EuMgNiH4 (P2_13); r2SCAN meta-GGA; spin splitting between the valence band edges 1.06 eV; E_CBM(opposite spin) − E_CBM 0.36 eV
C7H4EuO5P (Pna2_1); r2SCAN+rVV10; spin splitting between the valence band edges 0.00 eV; E_CBM(opposite spin) − E_CBM 3.41 eV
LaCeO2Se (P3m1); r2SCAN meta-GGA; spin splitting between the valence band edges 2.00 eV; E_CBM(opposite spin) − E_CBM 0.25 eV
Rb4CeDy3S8 (R-3m); r2SCAN+rVV10; spin splitting between the valence band edges 1.99 eV; E_CBM(opposite spin) − E_CBM 0.04 eV
K3RuCl6 (P2_1/c); r2SCAN+rVV10; spin splitting between the valence band edges 0.37 eV; E_CBM(opposite spin) − E_CBM 1.26 eV
Rb2PuO2Cl4 (C2/m); r2SCAN+U; spin splitting between the valence band edges 0.27 eV; E_CBM(opposite spin) − E_CBM 0.31 eV
LiSrPuBr6 (P-31c); r2SCAN+U; spin splitting between the valence band edges 0.95 eV; E_CBM(opposite spin) − E_CBM 1.69 eV
Cs3SrPu2O9 (Cm); r2SCAN+U; spin splitting between the valence band edges 0.58 eV; E_CBM(opposite spin) − E_CBM 0.02 eV
Mn2TeO6 (Pbcm); r2SCAN+U; spin splitting between the valence band edges 1.12 eV; E_CBM(opposite spin) − E_CBM 1.24 eV
Cr3V(PO4)6 (P1); r2SCAN+U; spin splitting between the valence band edges 0.48 eV; E_CBM(opposite spin) − E_CBM 1.44 eV
Na3Sr2EuBiP2 (Amm2); r2SCAN+rVV10; spin splitting between the valence band edges 0.76 eV; E_CBM(opposite spin) − E_CBM 0.27 eV
RhH2F6 (C2/c); r2SCAN+rVV10; spin splitting between the valence band edges 0.28 eV; E_CBM(opposite spin) − E_CBM 1.45 eV
C17H11CoN3O4 (Pc); r2SCAN+rVV10; spin splitting between the valence band edges 0.12 eV; E_CBM(opposite spin) − E_CBM 0.06 eV
C9H10CuN6O (P-1); r2SCAN+rVV10; spin splitting between the valence band edges 0.21 eV; E_CBM(opposite spin) − E_CBM 0.29 eV
Rb2MnO4 (Pnma); r2SCAN+U; spin splitting between the valence band edges 1.57 eV; E_CBM(opposite spin) − E_CBM 0.90 eV
CuMn2(PO4)3 (P-1); r2SCAN+U; spin splitting between the valence band edges 0.57 eV; E_CBM(opposite spin) − E_CBM 0.35 eV
AgCu6VMo5O24 (P1); r2SCAN+U; spin splitting between the valence band edges 0.01 eV; E_CBM(opposite spin) − E_CBM 0.03 eV
Ni(NH3)4(SCN)2 (C2/m); r2SCAN+rVV10; spin splitting between the valence band edges 0.27 eV; E_CBM(opposite spin) − E_CBM 0.55 eV
NpIClF (R3m); r2SCAN+rVV10; spin splitting between the valence band edges 0.92 eV; E_CBM(opposite spin) − E_CBM 0.79 eV
FrCuUSe3 (Cmcm); r2SCAN+rVV10; spin splitting between the valence band edges 0.56 eV; E_CBM(opposite spin) − E_CBM 0.98 eV
Mn5(HAsO4)2(AsO4)2·4H2O (C2/c); r2SCAN+U; spin splitting between the valence band edges 0.35 eV; E_CBM(opposite spin) − E_CBM 0.08 eV
Sm2NiMnO6 (P2_1/c); r2SCAN+U; spin splitting between the valence band edges 0.45 eV; E_CBM(opposite spin) − E_CBM 0.90 eV
Ni3OF5 (P2/m); r2SCAN+U; spin splitting between the valence band edges 0.68 eV; E_CBM(opposite spin) − E_CBM 3.38 eV
NpO2(SO4) (P21/c); r2SCAN+U; spin splitting between the valence band edges 0.10 eV; E_CBM(opposite spin) − E_CBM 0.53 eV
Rb2Zn3PuF12 (C2/m); r2SCAN+U; spin splitting between the valence band edges 0.00 eV; E_CBM(opposite spin) − E_CBM 1.03 eV
NaCr(CO3)2 (R-3); r2SCAN+U; spin splitting between the valence band edges 0.57 eV; E_CBM(opposite spin) − E_CBM 0.64 eV
MgMnF4 (Cmmm); r2SCAN+U; spin splitting between the valence band edges 2.95 eV; E_CBM(opposite spin) − E_CBM 0.72 eV
BaNp2F11 (Ima2); r2SCAN+U; spin splitting between the valence band edges 2.57 eV; E_CBM(opposite spin) − E_CBM 0.81 eV
CaFeSn2O6 (P4_2/nmc); r2SCAN+U; spin splitting between the valence band edges 0.51 eV; E_CBM(opposite spin) − E_CBM 0.13 eV
Mn3In2Sb3O14 (C2/m); r2SCAN+U; spin splitting between the valence band edges 0.45 eV; E_CBM(opposite spin) − E_CBM 0.01 eV
NaTl2GdF6 (I4/m); r2SCAN meta-GGA; spin splitting between the valence band edges 0.01 eV; E_CBM(opposite spin) − E_CBM 0.04 eV
Ag2SnF7 (C2/c); r2SCAN meta-GGA; spin splitting between the valence band edges 0.23 eV; E_CBM(opposite spin) − E_CBM 2.11 eV